La₂Cu₃Sn₆ (space group Cmcm, #63) | DFT-r2SCAN | number of electrons in occupied 5s states per Sn atom: 1.4 | centre of gravity of the occupied Sn 5s states with respect to the Fermi energy: -7.42 eV | number of electrons in occupied 5p states per Sn atom: 2.8 | centre of gravity of the occupied Sn 5p states with respect to the Fermi energy: -2.68 eV
BiMn₃(BO₃)₄ (space group C2, #5) | r2SCAN+U | number of electrons in occupied 6s states per Bi atom: 1.9 | VBM-referenced center of mass of the occupied Bi 6s partial DOS: -8.74 eV | number of electrons in occupied 6p states per Bi atom: 1.2 | VBM-referenced center of mass of the occupied Bi 6p partial DOS: -4.63 eV | number of electrons in occupied 3d states per Mn atom: 4.9 | VBM-referenced center of mass of the occupied Mn 3d partial DOS: -3.73 eV
caesium astatide (space group Pm3̄m, #221) | r2SCAN+rVV10 | number of electrons in occupied 5p states per Cs atom: 6.0 | VBM-referenced center of mass of the occupied Cs 5p partial DOS: -7.77 eV | number of electrons in occupied 6p states per At atom: 5.7 | VBM-referenced center of mass of the occupied At 6p partial DOS: -0.78 eV
La₅Zn₂Sn₅ (space group C2/m, #12) | DFT-r2SCAN | number of electrons in occupied 5d states per La atom: 2.2 | centre of gravity of the occupied La 5d states with respect to the Fermi energy: -1.81 eV | number of electrons in occupied 4f states per La atom: 0.1 | centre of gravity of the occupied La 4f states with respect to the Fermi energy: -1.25 eV | number of electrons in occupied 3d states per Zn atom: 9.9 | centre of gravity of the occupied Zn 3d states with respect to the Fermi energy: -7.53 eV
Ca3SbN (space group Pm-3m) | DFT-r2SCAN | number of electrons in occupied 5s states per Sb atom: 1.8 | VBM-referenced center of mass of the occupied Sb 5s partial DOS: -8.84 eV | number of electrons in occupied 5p states per Sb atom: 4.9 | VBM-referenced center of mass of the occupied Sb 5p partial DOS: -1.99 eV | number of electrons in occupied 2p states per N atom: 4.9 | VBM-referenced center of mass of the occupied N 2p partial DOS: -1.58 eV
CePtAl4Ge2 (space group R-3m) | DFT-r2SCAN | number of electrons in occupied 5d states per Ce atom: 2.0 | centre of gravity of the occupied Ce 5d states with respect to the Fermi energy: -2.77 eV | number of electrons in occupied 4f states per Ce atom: 1.2 | centre of gravity of the occupied Ce 4f states with respect to the Fermi energy: -0.25 eV | number of electrons in occupied 5d states per Pt atom: 9.0 | centre of gravity of the occupied Pt 5d states with respect to the Fermi energy: -4.71 eV
CdThF₆ (space group Fm3̄m, #225) | DFT-r2SCAN | number of electrons in occupied 4d states per Cd atom: 10 | VBM-referenced center of mass of the occupied Cd 4d partial DOS: -4.29 eV | number of electrons in occupied 6d states per Th atom: 1.1 | VBM-referenced center of mass of the occupied Th 6d partial DOS: -2.11 eV | number of electrons in occupied 5f states per Th atom: 0.6 | VBM-referenced center of mass of the occupied Th 5f partial DOS: -1.49 eV
Au₂CuGa (space group Amm2, #38) | DFT-r2SCAN | number of electrons in occupied 4p states per Ga atom: 2.5 | centre of gravity of the occupied Ga 4p states with respect to the Fermi energy: -4.55 eV
LaAu₄Zn₆ (space group P6̄m2, #187) | DFT-r2SCAN | number of electrons in occupied 3d states per Zn atom: 10 | centre of gravity of the occupied Zn 3d states with respect to the Fermi energy: -7.53 eV
Mn₂Co₃Ga (space group Cmmm, #65) | DFT-r2SCAN | number of electrons in occupied 3d states per Mn atom: 5.7 | centre of gravity of the occupied Mn 3d states with respect to the Fermi energy: -2.33 eV | number of electrons in occupied 3d states per Co atom: 7.9 | centre of gravity of the occupied Co 3d states with respect to the Fermi energy: -1.98 eV | number of electrons in occupied 4s states per Ga atom: 1.2 | centre of gravity of the occupied Ga 4s states with respect to the Fermi energy: -7.42 eV
Li6MgPb2 (space group P-3m1) | DFT-r2SCAN | number of electrons in occupied 6s states per Pb atom: 1.7 | centre of gravity of the occupied Pb 6s states with respect to the Fermi energy: -8.84 eV | number of electrons in occupied 6p states per Pb atom: 4.2 | centre of gravity of the occupied Pb 6p states with respect to the Fermi energy: -1.99 eV
Y₂Pd₄ZnGa₃ (space group P4̄m2, #115) | DFT-r2SCAN | number of electrons in occupied 4d states per Y atom: 1.9 | centre of gravity of the occupied Y 4d states with respect to the Fermi energy: -2.50 eV | number of electrons in occupied 4d states per Pd atom: 9.3 | centre of gravity of the occupied Pd 4d states with respect to the Fermi energy: -3.62 eV | number of electrons in occupied 3d states per Zn atom: 10 | centre of gravity of the occupied Zn 3d states with respect to the Fermi energy: -7.39 eV
omeiite (OsAs₂) | DFT-r2SCAN | number of electrons in occupied 5d states per Os atom: 7.1 | VBM-referenced center of mass of the occupied Os 5d partial DOS: -2.51 eV | number of electrons in occupied 4s states per As atom: 1.6 | VBM-referenced center of mass of the occupied As 4s partial DOS: -11.08 eV | number of electrons in occupied 4p states per As atom: 3.3 | VBM-referenced center of mass of the occupied As 4p partial DOS: -3.66 eV
Ce₄O₃Cl₄ (space group Pmm2, #25) | r2SCAN+U | number of electrons in occupied 3p states per Cl atom: 5.4 | VBM-referenced center of mass of the occupied Cl 3p partial DOS: -5.88 eV
BiU₃N₄ (space group P4/mmm, #123) | DFT-r2SCAN | number of electrons in occupied 5f states per U atom: 2.7 | centre of gravity of the occupied U 5f states with respect to the Fermi energy: -1.70 eV | number of electrons in occupied 2p states per N atom: 3.6 | centre of gravity of the occupied N 2p states with respect to the Fermi energy: -3.76 eV
RhTe2 (space group C2/m) | DFT-r2SCAN | number of electrons in occupied 4d states per Rh atom: 8.3 | centre of gravity of the occupied Rh 4d states with respect to the Fermi energy: -3.08 eV | number of electrons in occupied 5s states per Te atom: 1.8 | centre of gravity of the occupied Te 5s states with respect to the Fermi energy: -12.01 eV | number of electrons in occupied 5p states per Te atom: 4.0 | centre of gravity of the occupied Te 5p states with respect to the Fermi energy: -3.83 eV
MnCrO₃ (space group P1̄, #2) | r2SCAN+U | number of electrons in occupied 3d states per Mn atom: 4.9 | VBM-referenced center of mass of the occupied Mn 3d partial DOS: -3.93 eV | number of electrons in occupied 3d states per Cr atom: 4.1 | VBM-referenced center of mass of the occupied Cr 3d partial DOS: -2.55 eV | number of electrons in occupied 2p states per O atom: 5.0 | VBM-referenced center of mass of the occupied O 2p partial DOS: -3.95 eV
Ca3LaRhO6 (space group R-3c) | DFT-r2SCAN | number of electrons in occupied 2p states per O atom: 5.1 | VBM-referenced center of mass of the occupied O 2p partial DOS: -3.11 eV
Bi₂FeGaO₆ (space group Cm, #8) | r2SCAN+U | number of electrons in occupied 6s states per Bi atom: 1.8 | VBM-referenced center of mass of the occupied Bi 6s partial DOS: -8.40 eV | number of electrons in occupied 6p states per Bi atom: 1.3 | VBM-referenced center of mass of the occupied Bi 6p partial DOS: -3.51 eV | number of electrons in occupied 3d states per Fe atom: 5.7 | VBM-referenced center of mass of the occupied Fe 3d partial DOS: -5.40 eV
strontium tin oxide (space group C2/c, #15) | DFT-r2SCAN | number of electrons in occupied 5s states per Sn atom: 0.7 | VBM-referenced center of mass of the occupied Sn 5s partial DOS: -6.01 eV | number of electrons in occupied 5p states per Sn atom: 0.9 | VBM-referenced center of mass of the occupied Sn 5p partial DOS: -3.38 eV | number of electrons in occupied 2p states per O atom: 5.1 | VBM-referenced center of mass of the occupied O 2p partial DOS: -1.76 eV
Ti₅Ge₂Bi (space group I4/mcm, #140) | DFT-r2SCAN | number of electrons in occupied 3d states per Ti atom: 3.0 | centre of gravity of the occupied Ti 3d states with respect to the Fermi energy: -1.31 eV | number of electrons in occupied 4s states per Ge atom: 1.4 | centre of gravity of the occupied Ge 4s states with respect to the Fermi energy: -9.12 eV | number of electrons in occupied 4p states per Ge atom: 3.2 | centre of gravity of the occupied Ge 4p states with respect to the Fermi energy: -3.11 eV
RbTlHfSe₃ (space group P2₁/m, #11) | r2SCAN+rVV10 | number of electrons in occupied 4p states per Se atom: 4.7 | VBM-referenced center of mass of the occupied Se 4p partial DOS: -2.33 eV
Gd₅YN₆ (space group C2/m, #12) | DFT-r2SCAN | number of electrons in occupied 5d states per Gd atom: 1.4 | centre of gravity of the occupied Gd 5d states with respect to the Fermi energy: -2.26 eV | number of electrons in occupied 4f states per Gd atom: 7.0 | centre of gravity of the occupied Gd 4f states with respect to the Fermi energy: -3.74 eV | number of electrons in occupied 4d states per Y atom: 1.4 | centre of gravity of the occupied Y 4d states with respect to the Fermi energy: -2.20 eV
Ca₂Pd₃AgGe₄ (space group P4̄m2, #115) | DFT-r2SCAN | number of electrons in occupied 4p states per Ge atom: 3.1 | centre of gravity of the occupied Ge 4p states with respect to the Fermi energy: -3.08 eV